DFT (r2SCAN) run on O vacancy whose neighbors include 2 N in place of 2 O, near the interface of a-SiO2 on a-InGaZnO4, distance from interface 1 into the amorphous InGaZnO4: 0.8 Å (remark: one site in one model; involves a charge at which two N have bonded as N2 or its anion; includes a wider rearrangement of the stack; an unsure charge correction; its depth differs with its charge; the same calculation in HSE06 missed its lab check) finished: transition level above valence band of amorphous InGaZnO4 (+6/0) = 1.10 eV, transition level above valence band of amorphous InGaZnO4 (+5/0) = 1.12 eV